1. diamond cubic elemental silicon (space group Fd$\bar{3}$m, cubic), Au$_\text{i}$ center, charge 0, spin 1/2, about Td symmetry, nucleus: Si with 4 Si at 2.34 to 2.44 Å and 1 Au at 2.49 Å, 2.49 Å from the atom with the most spin, mean of 4 alike: PBEsol on HSE06 geometries (remark: this charge is never the stable one; probably depends on the cell's size) net unpaired spin inside the atomic Voronoi polyhedron 0.021 electrons